Calculated properties

compound; symmetry; case; method; remark; result
stannite copper zinc germanium sulfide; -; point defect Re_Zn, on 1 of 5 sublattice sites; LDA; doubtful; "M_tot per cell 0.000 μB; maximum spin magnetic moment on a single atom 0.000 μB"
CuMn4GaSe8; I-4m2; neutral Mn vacancy, 28-atom cell; HISS; -; "M_tot per cell 25 μB; maximum spin magnetic moment on a single atom 4.301 μB"
c-zirconium(IV) nitride; I-43d; point defect Mn_Zr, on 1 of 12 sublattice sites; LDA; doubtful: the moment doesn't fit the electron count, so bands are partly filled on this k-mesh; "M_tot per cell 3.23 μB; maximum spin magnetic moment on a single atom 3.090 μB"
TlInTiF6; Cm; neutral F vacancy (site 3 of 4), 36-atom cell; r²SCAN+rVV10; -; "M_tot per cell 1 μB; maximum spin magnetic moment on a single atom 0.535 μB"
rhombohedral Cr3GaTiSe8; R3m; neutral point defect Ti_Cr, supercell of 26 atoms; r²SCAN+rVV10; -; "M_tot per cell 15.96 μB; maximum spin magnetic moment on a single atom 2.987 μB"
rhombohedral CaNi4O8; R-3m; point defect Se_O (site 1 of 2), on 1 of 16 sublattice sites; r²SCAN; -; "M_tot per cell 3.919 μB; maximum spin magnetic moment on a single atom 1.688 μB"
Mg2TaN3; C2/m; Mo substituting for Ta, 1 in 6; PBEsol+SOC; doubtful: the moment doesn't fit the electron count, so bands are partly filled on this k-mesh; "M_tot per cell 0.599 μB; maximum spin magnetic moment on a single atom 0.359 μB; max. abs. orbital moment on a single atom 0.040 μB"
K3NaFe2O8; P-3m1; Rh substituting for Fe, 1 in 6; r²SCAN+rVV10; -; "M_tot per cell 11 μB; maximum spin magnetic moment on a single atom 1.339 μB"